First-principles data

S2 Sc3 Si1 [Immm], neutral H in an interstitial position, 30-atom cell, from the pure elements / LAK (remark: doubtful: it includes the strain energy of another functional's geometry) / formation enthalpy 0.57 eV
Ni1 Pt1 Si8 Ti6 [Pm], neutral Pt antisite on the Si site (site 4 of 8), 32-atom cell, from the pure elements / DFT (LDA) (remark: doubtful: it includes the strain energy of another functional's geometry) / formation enthalpy -0.54 eV
Bi1 Ca2 Pd3 [R-3m], neutral H in an interstitial position, 24-atom cell, from the pure elements / hybrid DFT (HSE06) (remark: doubtful: it includes the strain energy of another functional's geometry) / formation enthalpy -0.13 eV
Au1 Ba1 Ge1 [P63/mmc], neutral vacancy on the Ge sublattice, 24-atom cell, from the pure elements / DFT (PBEsol) (remark: doubtful) / formation enthalpy 1.14 eV
Fe8 Pt1 Ti3 [P3m1], neutral vacancy on the Ti sublattice (next to 12 Fe, 3 Pt and 1 Ti), 36-atom cell, from the pure elements / SevenNet-0 (machine-learned potential) / formation enthalpy 3.01 eV
YNb2Fe2 [I4/mmm], neutral Fe vacancy, 25-atom cell, from the pure elements / PET-OMat-S (machine-learned potential) / formation enthalpy 2.00 eV
Ba3 S7 Ti2 [I4/mmm], neutral vacancy on the Ba sublattice (12-fold site), 24-atom cell, from the pure elements / PET-MAD-S 1.6 (machine-learned potential) (remark: doubtful: the cell's symmetry or starting geometry may have kept it from a lower structure) / formation enthalpy 7.44 eV
CuZnCr4S8 [F222], neutral Cu-on-S antisite (next to 3 Cr and 1 Cu), 28-atom cell, from the pure elements / DFT (PBEsol) / formation enthalpy 2.99 eV